Simulation summary

* monolayer hexagonal BN (h-BN), freestanding, recoil ejection of B from the surface, kick 50° from the outward normal at a random open azimuth to the outermost B, which has 3 B-N bonds to the surface, 4.06 nm² cell at 0 K, single trajectory after a 20.46 eV recoil: r²SCAN molecular dynamics rise of the B (at 82.53 fs) 3.52 Å